CeHoEr2N4 (space group P2/m, No. 10) / r2SCAN meta-GGA / m_Ce without the Ho and Er 4f moments: 0.46 μ_B